Computed values

LiZrPdGa (F-43m) was studied in TPSS, where its calculated energy band gap equals 0.8 eV.
Within HSE06+D3(BJ), LiHgBr3 (C2/m) ((001) biaxial strain, ε∥ = +1%, ε⊥ = 0) is found to have a calculated lowest direct band-gap energy E_dir of 3.031 eV, an elastic strain energy of 0.643 meV/atom and an average in-plane stress (tensile positive) of 0.359 GPa.
YZrSb (P4/nmm) was studied in PBEsol, where its C33 equals 170.8 GPa, its C44 equals 46.93 GPa and its VRH Poisson's ratio equals 0.300.
ordered Sn0.5Ge0.5 (Pmna) (-1% uniaxial deformation along [010]) was studied in r²SCAN+D3(BJ), where its calculated energy band gap equals 0.0 eV.